{"formula": "cubic Fe11Si5", "sg": "Pm-3m", "case": "Co at the Fe position (Co_Fe) (next to 3 Fe and 5 Si), on 1 of 22 sublattice sites", "xc": "r2SCAN meta-GGA", "density of states within about 0.4 eV of the Fermi level [states/eV per atom]": 0.654, "spin polarisation near the Fermi level [%]": -1.84, "net spin moment of the cell [μB]": 30.43, "largest spin moment on one atom [μB]": 2.806}
{"formula": "MgHf5N6", "sg": "C2/m", "case": "(010) surface, 14.2 Å film", "xc": "r2SCAN meta-GGA", "surface energy [J/m2]": 3.31}
{"formula": "rhombohedral Li2ReO3", "sg": "R-3c", "case": "Cr at the Re position (Cr_Re), on 1 of 8 sublattice sites", "xc": "r2SCAN meta-GGA", "density of states within about 0.4 eV of the Fermi level [states/eV per atom]": 0.166, "spin polarisation near the Fermi level [%]": 75.14, "net spin moment of the cell [μB]": 22.99}
{"formula": "RbH2SeI", "sg": "Pmma", "case": "Cl substituting for I, 12.5% Cl", "xc": "HSE06 hybrid DFT", "calculated widest gap near the Fermi level [eV]": 4.463, "calculated gap between filled and empty levels [eV]": 4.463}
{"formula": "trigonal GaAl3As3Sb(11-20) slab", "sg": "P3m1", "case": "10.2 Å thick layer", "xc": "HSE06 hybrid DFT", "surface energy [J/m2]": 0.58}
{"formula": "ScNi2Ga", "sg": "Fm-3m", "case": "(110) surface, 8.4 Å film", "xc": "HSE06 hybrid DFT", "calculated band gap [eV]": 0.00}
{"formula": "Rb2MgHF3", "sg": "Immm", "case": "(100) surface, 10.1 Å film", "xc": "MS0", "remark": "doubtful: it includes the strain energy of another functional's geometry", "surface energy [J/m2]": 0.38}
{"formula": "tetragonal Mo3B2", "sg": "P4/mbm", "xc": "TPSS", "density of states within about 0.4 eV of the Fermi level [states/eV per atom]": 0.522}
{"formula": "Ba2RhPdGa", "sg": "P4/nmm", "xc": "GGA-PBEsol", "volume [Å³/atom]": 28.5}
{"formula": "lisiguangite (CuPtBiS3)", "case": "(001) slab, 18.7 Å thick layer", "xc": "PET-OMat-S (machine-learned potential)", "surface energy [J/m2]": 0.24}
{"formula": "tetragonal CaMgLaAg", "sg": "P4mm", "xc": "HSE06 hybrid DFT", "density of states within about 0.4 eV of the Fermi level [states/eV per atom]": 0.670}
{"formula": "rhombohedral YZr2Cu9", "sg": "R-3m", "xc": "r2SCAN+SOC", "density of states within about 0.4 eV of the Fermi level [states/eV per atom]": 0.653}
{"formula": "cubic Mg2C(111) slab", "sg": "Fm-3m", "case": "18.8 Å thick layer", "xc": "GGA-PBEsol", "calculated smallest direct gap [eV]": 0.868}
{"formula": "tetragonal Sc2O(110) slab", "sg": "I41/amd", "case": "10.8 Å thick layer", "xc": "GGA-PBEsol", "work function [eV]": 3.16}
{"formula": "trigonal TiV8Mo3", "sg": "P3m1", "case": "Nb at the vanadium position (Nb_V) (site 1 of 4), on 1 of 24 sublattice sites", "xc": "r2SCAN meta-GGA", "lattice constant a [Å]": 4.990, "lattice constant c [Å]": 8.012, "mean distance from the doped site to its 6 nearest neighbours [Å]": 2.551, "change in volume per atom [%]": 1.032}
{"formula": "tetragonal ScRhPtIn(100) slab", "sg": "I-4m2", "case": "6.4 Å thick layer", "xc": "MACE-MPA-0 (machine-learned potential)", "surface energy [J/m2]": 1.32}
{"formula": "monoclinic Ca2La2Ir", "sg": "P2/m", "case": "Rh at the Ir position (Rh_Ir), on 1 of 6 sublattice sites", "xc": "GGA-PBEsol", "substitution energy [eV]": 0.12}
{"formula": "tetragonal YHfSb", "sg": "P4/nmm", "case": "neutral H at an interstitial site (H_i), 24-atom supercell", "xc": "MN12-SX", "density of states within about 0.4 eV of the Fermi level [states/eV per atom]": 0.566}
{"formula": "orthorhombic Hf2Ta2C3N", "sg": "Pmmm", "case": "neutral Hf vacancy defect (v_Hf) (next to 6 C), 32-atom supercell", "xc": "GGA-PBEsol", "density of states within about 0.4 eV of the Fermi level [states/eV per atom]": 0.222}
{"formula": "ZrTiTaGe2", "sg": "Cmmm", "xc": "r2SCAN meta-GGA", "density of states within about 0.4 eV of the Fermi level [states/eV per atom]": 0.468, "shear modulus (Hill average) [GPa]": 96.99, "Young's modulus (Hill average) [GPa]": 241.6, "energy of mixing from Ti2TaGe2 and Zr2TaGe2 in the P4/mbm structure [meV/atom]": 22.30, "Poisson's ratio (Hill average)": 0.245, "longitudinal speed of sound in a polycrystal [km/s]": 5.665}
{"formula": "Ta8Mo", "sg": "I4/mmm", "case": "neutral C interstitial, 27-atom cell, from the pure elements", "xc": "OFR2", "remark": "doubtful: it includes the strain energy of another functional's geometry", "defect formation energy [eV]": -1.02}
{"formula": "Mn2Fe2Co2SnSi", "sg": "P-4m2", "xc": "HSE06 hybrid DFT", "net moment [μB/atom]": 2.21}
{"formula": "orthorhombic Rb2AgVSe4(100) slab", "sg": "Fddd", "case": "7.4 Å thick layer", "xc": "HSE06 hybrid DFT", "remark": "doubtful", "electron affinity [eV]": 3.58}
{"formula": "tetragonal VPdAu(110) slab", "sg": "I4mm", "case": "3.9 Å thick layer", "xc": "HSE06 hybrid DFT", "remark": "doubtful: it includes the strain energy of another functional's geometry", "surface energy [J/m2]": 1.16}
{"formula": "Ca4InSnGe4", "sg": "P4/m", "xc": "r2SCAN meta-GGA", "energy of formation [eV/atom]": -0.62}
{"formula": "tetragonal Sc3RuAg2(110) slab", "sg": "P4/mmm", "case": "9.2 Å thick layer", "xc": "HSE06 hybrid DFT", "remark": "doubtful: it includes the strain energy of another functional's geometry", "surface energy [J/m2]": 1.50}
{"formula": "orthorhombic NbRuP(010) slab", "sg": "Pnma", "case": "3.7 Å thick layer", "xc": "WC", "remark": "doubtful: it includes the strain energy of another functional's geometry", "surface energy [J/m2]": 2.68}
{"formula": "tetragonal LaCu4AsP2", "sg": "P4/nmm", "case": "neutral As vacancy defect (v_As), 32-atom supercell", "xc": "SOGGA", "density of states within about 0.4 eV of the Fermi level [states/eV per atom]": 0.235}
{"formula": "triclinic RbSbS2(010) slab", "sg": "P-1", "case": "9.2 Å thick layer", "xc": "r2SCAN meta-GGA", "electron affinity [eV]": 2.96}
{"formula": "cubic TiTaMoRh", "sg": "F-43m", "xc": "r2SCAN meta-GGA", "lattice constant a [Å]": 6.299, "density [g/cm³]": 11.37, "mean distance to the nearest neighbour [Å]": 2.728, "shortest distance between two atoms [Å]": 2.728}
{"formula": "orthorhombic HgSe(001) slab", "sg": "Pmmn", "case": "6.4 Å thick layer", "xc": "r2SCAN meta-GGA", "ionization energy [eV]": 5.02, "experimental value": "HgSe (F-43m): ionisation energy = 5.8 eV (photoelectric threshold)"}
{"formula": "monoclinic Sr2Zr3O8", "sg": "C2/m", "xc": "GGA-PBEsol", "energy of formation [eV/atom]": -3.36}